Computed values

compound & functional & shortest bond from adsorbate C to surface Ru [Å] & longest C-C bond length within the adsorbate [Å] & C-H bond length within the adsorbate [Å] \\
\hline
CHCC on Ru(10-15) & rev-vdW-DF2 & 1.98 & 1.35 & 1.09 \\